Calculated properties

scandium titanium iron oxide (Sc₂TiFeO₆) in Amm2, #38; r2SCAN; E_form -3.07 eV per atom
Ga7InAs8 in Pm; MACE-MPA-0 (machine-learned potential); E_form -0.33 eV per atom
SbGaAlP₃ in P3m1, #156; PET-OMat-S (machine-learned potential); E_form -0.16 eV per atom
AgPSe₂ in C2/m, #12; MACE-MPA-0 (machine-learned potential) (remark: doubtful: it relaxed to a cell whose proportions differ from the given one's by over 8%); E_form -0.04 eV per atom
Cr₂PBr₂I in Pmm2, #25; LDA (remark: doubtful: it includes the strain energy of another functional's geometry); E_form -0.36 eV per atom
Ni-Cu-Al compound Ni₂CuAl₂ in I4/mmm, #139; revPBE (remark: doubtful: it includes the strain energy of another functional's geometry); E_form -0.35 eV per atom
Al2AsSb in R3m; SCAN (remark: doubtful: it includes the strain energy of another functional's geometry); E_form -0.36 eV per atom
magnesium zinc arsenide (Mg₂ZnAs₂) in I4/mmm, #139; PET-OMat-S (machine-learned potential); E_form -0.29 eV per atom
RhPtCo3Al10 in Pm; r2SCAN; E_form -0.51 eV per atom
hafnium titanium nitride (HfTiN₂) in Pmmn, #59; PET-OMat-S (machine-learned potential); E_form -1.70 eV per atom
niobium tantalum nitride (NbTaN₂) in P-6m2, #187, P-6m2-ordered, unlike-pair fraction 62%; r2SCAN; E_form -1.37 eV per atom
Ta-Ag compound Ta₂Ag in I4/mcm, #140; PBEsol (remark: doubtful: it includes the strain energy of another functional's geometry); E_form 0.49 eV per atom